Simulation summary

1. Pb₄Cd₂Se₃Te₃ (space group No. 8), under 1.5 GPa pressure: HSE06 calculated minimum vertical band gap 1.181 eV
2. InAl₃STe₅ (space group No. 8), under 4.5 GPa pressure: rMS-RPBEl calculated minimum vertical band gap 0.641 eV
3. LaPS (space group No. 62), +1.5% uniaxial deformation along [100]: r2SCANh calculated minimum vertical band gap 1.328 eV
4. NaLiGeTeO₆ (space group No. 146), biaxial ε∥ = -2%, (0001) plane: GW (G₀W₀@r2SCAN) calculated minimum vertical band gap 6.834 eV